Computed values

cubic diamond (carbon), S(C)
functional: G₀W₀@r2SCAN + r2SCAN relaxation energies
remark: the host's gap may be too narrow; not converged with the cell's size; not checked against measurements
transition level above valence band (+1/0): 3.90 eV
transition level above valence band (0/-1): 5.43 eV

gaseous SiMe3(OAc), name: (acetato)trimethylsilane
functional: ωB97X-D3(BJ)
zero-point energy: 4.462 eV

layered hexagonal (held flat) Zn0.67Mg0.33O with uncompensated vacancies on 6.25% of the O sites, zero stress, one Zn32Mg16O45 special quasirandom structure (SQS)
functional: r2SCAN+rVV10
mean Bader charge of Zn: 1.17 e
mean Bader charge of Mg: 1.74 e
mean Bader charge of O: -1.45 e

aqueous-phase conversion of [P(OH)4]⁺ to [PO(OH)3] with release of H⁺
functional: DLPNO-CCSD(T)/CBS//B3LYP-D4 plus ωB97M-V/SMD solvation with no outer waters and a literature proton hydration energy
remark: the same calculation in ωB97M-V/SMD missed its lab check; the method's mean absolute error on like measurements is 4.4 log units
pKa at 25 °C: -10.7

monoclinic P21/c ZrO2 doped with 3.12% Ge on the cation sites, zero stress, one Zr31GeO64 special quasirandom structure (SQS)
functional: HSE06 on r2SCAN+rVV10 geometries
remark: not checked against measurements
computed band gap (counting any defect levels): 5.09 eV

bare Co(0001), etch step CHF3(g) → CHF2 (on 2 Co) + F (on 3 Co) (CHF3 breaking its C-F bond), 0.84 nm² cell
functional: transition-state theory on r2SCAN+rVV10
remark: not checked against measurements
log10 of the rate of crossing the barrier in s⁻¹ (from the gas at 1 Torr, per free site, 25 °C): -15.4
log10 of the rate of crossing the barrier in s⁻¹ (from the gas at 1 Torr, per free site, 250 °C): -7.3
log10 of the rate of crossing the barrier in s⁻¹ (from the gas at 1 Torr, per free site, 600 °C): -2.8
log10 of the rate constant of crossing the barrier in s⁻¹ (from the adsorbed state, 25 °C): -8.9
log10 of the rate constant of crossing the barrier in s⁻¹ (from the adsorbed state, 250 °C): 0.4
log10 of the rate constant of crossing the barrier in s⁻¹ (from the adsorbed state, 600 °C): 5.5

Σ39 (752)[-111] symmetric tilt grain boundary in bcc W
functional: r2SCAN
remark: this method missed its lab check
grain boundary energy: 2.731 J/m²
excess volume per area: 0.32 Å

(In, W) co-doped anatase TiO2 (2 In_Ti + 1 W_Ti in 8 f.u.), lowest-energy config. found, stress σ = 0, s.g. P1
functional: PBEsol
remark: not checked against measurements
lowest zone-center optical phonon (24-atom cell, no LO-TO splitting): 40 cm-1
highest zone-center optical phonon (24-atom cell, no LO-TO splitting): 886 cm-1

the gas-phase ion-pair formation e⁻ + GeMe2(iPr) → GeMe2⁻ + iPr⁺ + e⁻
functional: B2GP-PLYP-D3(BJ)//ωB97X-D3(BJ)
remark: not checked against measurements
thermochemical threshold energy at 0 K: 8.63 eV

isolated neutral N–Ru atom pair, lowest-lying electronic state obtained
functional: scalar-relativistic r2SCAN
highest occupied orbital energy (0.45 Å apart): -3.17 eV
highest occupied orbital energy (0.5 Å apart): -3.14 eV
highest occupied orbital energy (0.6 Å apart): -3.05 eV
highest occupied orbital energy (0.7 Å apart): -3.19 eV
highest occupied orbital energy (0.8 Å apart): -3.32 eV
highest occupied orbital energy (0.9 Å apart): -3.51 eV

amorphous indium gallium zinc oxide with an atomic ratio of In:Ga:Zn = 1:1:4, Zn atom (bonded to 4 O; 3.68 Å from the defect) at an O vacancy holding one H (charge +1; as H on metal; the missing O was bonded to 1 Ga and 2 Zn; nearest metals Zn at 1.9 Å, Ga at 1.9 Å, Zn at 2.3 Å, Zn at 3.5 Å and In at 3.6 Å)
functional: LAK on r2SCAN geometries
remark: such values missed their lab check; a learned potential made the glass
quadrupole coupling C_Q of ⁶⁷Zn: -10.9 MHz

formation of surface-bound Al(acac) and one I adatom from Al(acac)I adsorbed on the Al/Ni-terminated (110) facet of NiAl, acac: acetylacetonate
functional: rev-vdW-DF2
remark: this method puts whole depositions too far uphill
reaction energy (each species adsorbed separately): 0.06 eV

titanium trialuminide (I4/mmm), [010](001) slip, interplanar spacing 2.14 Å at the slip plane
functional: RPBE on r2SCAN geometries
remark: not checked against measurements
unstable stacking fault energy (relaxed only along the normal): 1795 mJ/m²

amorphous form of In2O3, In atom (bonded to 5 O at 2.03 to 2.24 Å), non-defective cell, melt-quench realization 2
functional: r2SCAN with semicore states
remark: such values missed their lab check, which had only other elements; a learned potential made the glass
quadrupole coupling C_Q of ¹¹⁵In: -182 MHz

the reaction 8/7 MoSi2(s) + MoI4(g) → 3/7 Mo5Si3(s) + SiI4(g)
functional: optB88-vdW//rev-vdW-DF2
remark: this method missed its lab check, putting depositions too far uphill
electronic reaction energy: -1.18 eV
reaction free energy with each gas at 1 bar (200 °C): -1.09 eV
reaction free energy with each gas at 1 bar (300 °C): -1.07 eV
reaction free energy with each gas at 1 bar (400 °C): -1.05 eV

amorphous HfO2 with F (rearranged, 0.8 O replaced per nm², 2 F added per O removed), removal of one surface atom as HfF4(g), periodic surface cell, 1.20 nm² in area
functional: HSE06//r2SCAN+rVV10
remark: not checked against measurements; an upper bound; one patch of a glass that a learned potential made
removal energy (at the easiest site found, with any ligands taken from the surface): 3.49 eV

4H-SiC (P63mc) with Ge on 1.56% of the C sites (7.6×10²⁰ cm⁻³), periodic array of neutral dopants, site beside 4 Si (quasi-cubic), at the undoped r2SCAN lattice, site symmetry 3m
functional: r2SCAN
remark: not checked against measurements; another form is close in energy, and other methods may prefer it
mean nearest-neighbor distance of Ge: 2.160 Å
shortest nearest-neighbor distance of Ge: 2.160 Å
longest nearest-neighbor distance of Ge: 2.161 Å
displacement of Ge from the lattice site: 0.03 Å
mean nearest-neighbor distance of the replaced atom in the undoped host: 1.887 Å
mean linear lattice strain if the cell were freed: 0.423 %

BH2OH on Mo(110)
functional: detailed balance with unit sticking on optB88-vdW//rev-vdW-DF2
remark: the same calculation in rev-vdW-DF2 missed its lab check on binding energies
log10 of the desorption rate constant in s⁻¹ (200 °C): -3.9
log10 of the desorption rate constant in s⁻¹ (300 °C): -0.2
log10 of the desorption rate constant in s⁻¹ (400 °C): 2.4

otherwise bare GaP(001)(2×4) mixed-dimer surface, reaction H2(g) + CH3* → H* + CH4(g) (exchange with a surface group; the molecule's H atom bonds to the surface group's C atom, and the rest of the molecule stays on the surface) at a surface Ga atom, H bonded to a neighbouring P, A = 2.36 nm² per cell
functional: ωB97M-V//r2SCAN+rVV10
remark: not checked against measurements
activation barrier (from the adsorbed state): 1.84 eV
transition-state energy (relative to the separated reactants): 1.76 eV
reverse barrier (from the adsorbed products): 2.31 eV
overall barrier (largest rise from any state to a later one, desorption included): 1.84 eV

gaseous [Zr(SMe)4]2
functional: PBE0-D3(BJ)
dipole moment: 2.82 D
HOMO energy: -6.20 eV
computed HOMO-LUMO gap: 3.97 eV
zero-point energy: 826.3 kJ/mol
standard entropy at 298 K: 868 J/(mol K)
harmonic wavenumber of the strongest infrared band: 386 cm-1

a single Cu adatom on one layer of pseudomorphic Au on Ru(0001)
functional: RPBE
remark: not checked against measurements; the added element's arrangement is assumed
hopping diffusion barrier in the easiest direction: 0.047 eV

wurtzite AlN with Si on 6.25% of the cation sites and compensating vacancies on 2.08% of the cation sites, stress-free, one quasi-random Al44Si3N48 cell
functional: LDA
static permittivity perpendicular to c (at fixed strain): 8.25
static permittivity along c (at fixed strain): 9.75

one extra H2O molecule (intact or dissociated into two OH groups) in amorphous In-Ga-Zn-O (In:Ga:Zn = 3:1:1), at a site beside a void where it rests at charge 0 as two hydroxyls, with O bonded to In at 2.15 Å, In at 2.18 Å, Zn at 2.24 Å, and O bonded to In at 2.12 Å, In at 2.29 Å
functional: HISS
remark: a learned potential made the glass; not checked against measurements, and a related check on crystals missed; one site in one model
energy as two hydroxyls less that as the whole molecule: -0.62 eV

O⁻ formation from gaseous SO3 by electron-induced ion-pair dissociation, leaving SO2⁺
functional: B2GP-PLYP-D3(BJ)//ωB97X-D3(BJ)
remark: not checked against measurements
thermochemical threshold energy at 0 K: 14.23 eV

clean Ge(001)-(2×1) surface, gain peak (mostly the Ge-H stretch of GeH bonded to three Ge) in the infrared difference spectrum (after less before, reacting groups only, field normal to the surface, 20 cm-1 line width) of the step Si2H6(g) → Si2H5* + H* (at neighbouring atoms of two dimers in one row (bare Ge and bare Ge)), computational cell 2.6 nm² in area
functional: r2SCAN+rVV10
remark: not checked against measurements; this method's intensities are noisy on Si and Ge, and weak ones by twofold or more; the product may have lower forms
infrared intensity gained (per cell, as that of one line of the same height): 23 km/mol

4H-silicon carbide (P6_3mc), Cd(Si), site 2b, first coordination shell 4 × C, average site–C distance 1.89 Å
functional: HSE06
zero phonon line (electron capture at charge -1): 1.74 eV
relaxation energy (electron capture at charge -1): 0.34 eV
mean phonon energy (electron capture at charge -1): 83 meV
lower bound on the Huang Rhys factor (electron capture at charge -1): 4.1
classical barrier to nonradiative capture (electron capture at charge -1): 1.43 eV
emission peak if radiative (electron capture at charge -1): 1.40 eV

polar orthorhombic ZrO2 with Ce substituting for 6.25% of the cations, coherently strained (111) film, +2% biaxial, disorder represented by one Zr30Ce2O64 quasirandom cell, single ferroelectric domain, 1-axis long, 3-axis parallel to the fluorite-referenced polarization
functional: r2SCAN
remark: not checked against measurements
piezoelectric constant d33,f of a clamped film (along its normal): -1.53 pm/V

β-silicon nitride, Hf(Si)-B(Si), charge -1, C1 but nearly Cs symmetry, local vibrational mode: the 3rd highest of 3, in a phonon gap
functional: PBEsol at r2SCAN's lattice
remark: its lab check passed, but had no case like this; may lie within the host's longitudinal optical band
harmonic wavenumber: 760 cm-1

OSG (SiCOH) with a Si-CH2-Si to Si-O-Si ratio of 1:3 (Si32C16O48H32 cell), one CH4 molecule
functional: r2SCAN+rVV10
remark: not checked against measurements; the glass is a bond-switching model
solution energy at the lowest site (from the free gas, negative if bound, median over 5 cells): -0.31 eV
solution energy at the lowest site with zero-point energy (from the free gas, negative if bound, median over 5 cells): -0.27 eV

solid Rh(C11H18P)(CO) (C11H18P has SMILES CCP(CC)CCc1cc[cH-]c1), molecular crystal, space group Pna21, 4 formula units per primitive cell
functional: r2SCAN+rVV10//rev-vdW-DF2
remark: the same calculation in rev-vdW-DF2 missed its lab check on differences between like compounds
static sublimation energy (no vibrations): 120.4 kJ/mol
sublimation enthalpy at 298 K (estimated as the static energy minus 2RT): 115.4 kJ/mol

(2×1) Si(001) with H termination everywhere else, band of the wag of SiH2 bonded to Cl and Ge (one mode per cell) at the reacting site after the step SiH2Cl2(g) → SiH2Cl* + Cl* (at the two atoms of one dimer (bare Si and bare Ge)), computational cell 2.4 nm² in area
functional: rev-vdW-DF2
remark: the product may have lower forms
harmonic wavenumber: 773 cm-1

wurtzite GaN with Lu on 8.33% of the cation sites, (0001) film at +2% biaxial strain, one quasi-random Ga44Lu4N48 cell
functional: PBEsol
remark: not checked against measurements
electromechanical coupling kt²: 5.5 %